{"compound": "YIn2IO8", "space_group": "Cmmm", "method": "DFT-r2SCAN", "effective mass of electrons [mₑ]": 0.34}
{"compound": "tetragonal LiY(BH4)4", "space_group": "P-42m, no. 111", "method": "r²SCAN+rVV10", "effective mass of electrons [mₑ]": 3.00}
{"compound": "orthorhombic BaGd2CuO5", "space_group": "Pnma, no. 62", "method": "DFT-r2SCAN", "effective mass of electrons [mₑ]": 12.00}
{"compound": "BaCuSiTe3", "space_group": "Pc", "method": "r²SCAN+rVV10", "effective mass of electrons [mₑ]": 0.99}